Simulation summary

Crystal & Method & Remark & Result \\
\hline
melt-quenched amorphous titanium lead niobium silicon oxide (Pb/(Ti+Pb+Nb+Si) = 0.28, Nb/(Ti+Pb+Nb+Si) = 0.2, Si/(Ti+Pb+Nb+Si) = 0.19) & r2SCAN+rVV10 & a learned potential made the glass; the cells have voids; this method failed its lab check; its conductivities tend to be low & Allen-Feldman thermal conductivity (600 K) 0.752 W/(m K) \\
melt-quenched amorphous titanium tantalum oxide (Ti0.88Ta0.12O2.06) & r2SCAN+rVV10 & a learned potential made the glass; this method failed its lab check; its conductivities tend to be low & Allen-Feldman thermal conductivity (600 K) 1.30 W/(m K) \\
amorphous Ga45In36Sn11Zn8 oxide & r2SCAN+rVV10 & a learned potential made the glass; this method failed its lab check; its conductivities tend to be low & Allen-Feldman thermal conductivity (600 K) 0.907 W/(m K) \\
melt-quenched amorphous SiC1.128 (ρ = 2.746 g/cm³) & r2SCAN+rVV10 & a learned potential made the glass; this method failed its lab check; its conductivities tend to be low & Allen-Feldman thermal conductivity (100 K) 0.544 W/(m K); Allen-Feldman thermal conductivity (150 K) 0.883 W/(m K); Allen-Feldman thermal conductivity (200 K) 1.12 W/(m K); Allen-Feldman thermal conductivity (250 K) 1.29 W/(m K); Allen-Feldman thermal conductivity (400 K) 1.54 W/(m K); Allen-Feldman thermal conductivity (500 K) 1.61 W/(m K) \\
melt-quenched amorphous Se-Ge-Si-Te (17 at.% Ge, 14 at.% Si and 12 at.% Te, balance Se) & r2SCAN+rVV10 & a learned potential made the glass; this method failed its lab check; its conductivities tend to be low & Allen-Feldman thermal conductivity (600 K) 0.133 W/(m K) \\
melt-quenched amorphous SiAlON (24.7 at.% Si, 17.2 at.% Al, 23.8 at.% O and 34.3 at.% N) & r2SCAN+rVV10 & a learned potential made the glass; this method failed its lab check; its conductivities tend to be low & Allen-Feldman thermal conductivity (100 K) 0.495 W/(m K); Allen-Feldman thermal conductivity (150 K) 0.793 W/(m K); Allen-Feldman thermal conductivity (200 K) 1.02 W/(m K); Allen-Feldman thermal conductivity (250 K) 1.19 W/(m K); Allen-Feldman thermal conductivity (400 K) 1.49 W/(m K); Allen-Feldman thermal conductivity (500 K) 1.60 W/(m K) \\
melt-quenched amorphous IGZO (Zn:Ga:In = 71:15:14) & r2SCAN+rVV10 & a learned potential made the glass; this method failed its lab check; its conductivities tend to be low & Allen-Feldman thermal conductivity (100 K) 0.465 W/(m K); Allen-Feldman thermal conductivity (150 K) 0.589 W/(m K); Allen-Feldman thermal conductivity (200 K) 0.669 W/(m K); Allen-Feldman thermal conductivity (250 K) 0.723 W/(m K); Allen-Feldman thermal conductivity (400 K) 0.804 W/(m K); Allen-Feldman thermal conductivity (500 K) 0.827 W/(m K) \\
amorphous Ga70Ge30 oxide & r2SCAN+rVV10 & a learned potential made the glass; this method failed its lab check; its conductivities tend to be low & Allen-Feldman thermal conductivity (600 K) 0.899 W/(m K) \\
melt-quenched amorphous S-Ga-Ge-Se (20 at.% Ga, 18 at.% Ge and 12 at.% Se, balance S) & r2SCAN+rVV10 & a learned potential made the glass; this method failed its lab check; its conductivities tend to be low & Allen-Feldman thermal conductivity (100 K) 0.191 W/(m K); Allen-Feldman thermal conductivity (150 K) 0.214 W/(m K); Allen-Feldman thermal conductivity (200 K) 0.227 W/(m K); Allen-Feldman thermal conductivity (250 K) 0.234 W/(m K); Allen-Feldman thermal conductivity (400 K) 0.243 W/(m K); Allen-Feldman thermal conductivity (500 K) 0.245 W/(m K) \\
amorphous In72Hf28 oxide & r2SCAN+rVV10 & a learned potential made the glass; this method failed its lab check; its conductivities tend to be low & Allen-Feldman thermal conductivity (600 K) 0.937 W/(m K) \\
melt-quenched amorphous indium gallium magnesium zinc oxide (Ga/(In+Ga+Mg+Zn) = 0.32, Mg/(In+Ga+Mg+Zn) = 0.12, Zn/(In+Ga+Mg+Zn) = 0.07) & r2SCAN+rVV10 & a learned potential made the glass; this method failed its lab check; its conductivities tend to be low & Allen-Feldman thermal conductivity (600 K) 0.910 W/(m K) \\
amorphous Ge20As19Te61 & r2SCAN+rVV10 & a learned potential made the glass; this method failed its lab check; its conductivities tend to be low & Allen-Feldman thermal conductivity (600 K) 0.140 W/(m K) \\
melt-quenched amorphous Se-Sb-Ge (11 at.% Sb and 10 at.% Ge, balance Se) & r2SCAN+rVV10 & a learned potential made the glass; this method failed its lab check; its conductivities tend to be low & Allen-Feldman thermal conductivity (100 K) 0.123 W/(m K); Allen-Feldman thermal conductivity (150 K) 0.129 W/(m K); Allen-Feldman thermal conductivity (200 K) 0.131 W/(m K); Allen-Feldman thermal conductivity (250 K) 0.132 W/(m K); Allen-Feldman thermal conductivity (400 K) 0.133 W/(m K); Allen-Feldman thermal conductivity (500 K) 0.134 W/(m K) \\
melt-quenched amorphous hafnium titanium lanthanum barium oxide (Ti/(Hf+Ti+La+Ba) = 0.22, La/(Hf+Ti+La+Ba) = 0.2, Ba/(Hf+Ti+La+Ba) = 0.1) & r2SCAN+rVV10 & a learned potential made the glass; this method failed its lab check; its conductivities tend to be low & Allen-Feldman thermal conductivity (100 K) 0.362 W/(m K); Allen-Feldman thermal conductivity (150 K) 0.489 W/(m K); Allen-Feldman thermal conductivity (200 K) 0.585 W/(m K); Allen-Feldman thermal conductivity (250 K) 0.654 W/(m K); Allen-Feldman thermal conductivity (400 K) 0.767 W/(m K); Allen-Feldman thermal conductivity (500 K) 0.802 W/(m K) \\
melt-quenched amorphous Ti-doped SiO2 (5 cation % Ti) & r2SCAN+rVV10 & a learned potential made the glass; the cells have voids; this method failed its lab check; its conductivities tend to be low & Allen-Feldman thermal conductivity (600 K) 1.13 W/(m K) \\
melt-quenched amorphous SiAlZrON (20.3 at.% Si, 13.4 at.% Al, 2.5 at.% Zr, 60 at.% O and 3.8 at.% N) & r2SCAN+rVV10 & a learned potential made the glass; this method failed its lab check; its conductivities tend to be low & Allen-Feldman thermal conductivity (600 K) 1.19 W/(m K) \\
melt-quenched amorphous Si-C-H-O (31 at.% C, 7 at.% H and 6 at.% O, balance Si, ρ = 2.171 g/cm³) & r2SCAN+rVV10 & a learned potential made the glass; this method failed its lab check; its conductivities tend to be low & Allen-Feldman thermal conductivity (600 K) 0.761 W/(m K) \\
melt-quenched amorphous zirconium yttrium oxide (Zr0.81Y0.19O1.905) & r2SCAN+rVV10 & a learned potential made the glass; this method failed its lab check; its conductivities tend to be low & Allen-Feldman thermal conductivity (100 K) 0.499 W/(m K); Allen-Feldman thermal conductivity (150 K) 0.706 W/(m K); Allen-Feldman thermal conductivity (200 K) 0.850 W/(m K); Allen-Feldman thermal conductivity (250 K) 0.949 W/(m K); Allen-Feldman thermal conductivity (400 K) 1.10 W/(m K); Allen-Feldman thermal conductivity (500 K) 1.15 W/(m K) \\
melt-quenched amorphous Zr-Ti-O (cation ratio Zr:Ti = 53:47) & r2SCAN+rVV10 & a learned potential made the glass; this method failed its lab check; its conductivities tend to be low & Allen-Feldman thermal conductivity (100 K) 0.474 W/(m K); Allen-Feldman thermal conductivity (150 K) 0.691 W/(m K); Allen-Feldman thermal conductivity (200 K) 0.851 W/(m K); Allen-Feldman thermal conductivity (250 K) 0.964 W/(m K); Allen-Feldman thermal conductivity (400 K) 1.15 W/(m K); Allen-Feldman thermal conductivity (500 K) 1.20 W/(m K) \\
melt-quenched amorphous tantalum niobium bismuth oxide (Nb/(Ta+Nb+Bi) = 0.3, Bi/(Ta+Nb+Bi) = 0.2) & r2SCAN+rVV10 & a learned potential made the glass; this method failed its lab check; its conductivities tend to be low & Allen-Feldman thermal conductivity (100 K) 0.327 W/(m K); Allen-Feldman thermal conductivity (150 K) 0.436 W/(m K); Allen-Feldman thermal conductivity (200 K) 0.514 W/(m K); Allen-Feldman thermal conductivity (250 K) 0.571 W/(m K); Allen-Feldman thermal conductivity (400 K) 0.668 W/(m K); Allen-Feldman thermal conductivity (500 K) 0.700 W/(m K) \\
melt-quenched amorphous Te-Ge-Se (20 at.% Ge and 8 at.% Se, balance Te) & r2SCAN+rVV10 & a learned potential made the glass; this method failed its lab check; its conductivities tend to be low & Allen-Feldman thermal conductivity (100 K) 0.121 W/(m K); Allen-Feldman thermal conductivity (150 K) 0.125 W/(m K); Allen-Feldman thermal conductivity (200 K) 0.127 W/(m K); Allen-Feldman thermal conductivity (250 K) 0.128 W/(m K); Allen-Feldman thermal conductivity (400 K) 0.129 W/(m K); Allen-Feldman thermal conductivity (500 K) 0.129 W/(m K) \\
amorphous Si70P16Mg14 oxide & r2SCAN+rVV10 & a learned potential made the glass; this method failed its lab check; its conductivities tend to be low & Allen-Feldman thermal conductivity (100 K) 0.451 W/(m K); Allen-Feldman thermal conductivity (150 K) 0.625 W/(m K); Allen-Feldman thermal conductivity (200 K) 0.746 W/(m K); Allen-Feldman thermal conductivity (250 K) 0.831 W/(m K); Allen-Feldman thermal conductivity (400 K) 0.984 W/(m K); Allen-Feldman thermal conductivity (500 K) 1.04 W/(m K) \\
melt-quenched amorphous Si0.24C0.76:H (25 at.% H, ρ = 2.700 g/cm³) & r2SCAN+rVV10 & a learned potential made the glass; the glass is under strong stress; this method failed its lab check; its conductivities tend to be low & Allen-Feldman thermal conductivity (100 K) 0.411 W/(m K); Allen-Feldman thermal conductivity (150 K) 0.669 W/(m K); Allen-Feldman thermal conductivity (200 K) 0.873 W/(m K); Allen-Feldman thermal conductivity (250 K) 1.03 W/(m K); Allen-Feldman thermal conductivity (400 K) 1.31 W/(m K); Allen-Feldman thermal conductivity (500 K) 1.41 W/(m K) \\
amorphous Si67C33 at 2.376 g/cm³ & r2SCAN+rVV10 & a learned potential made the glass; this method failed its lab check; its conductivities tend to be low & Allen-Feldman thermal conductivity (600 K) 0.938 W/(m K) \\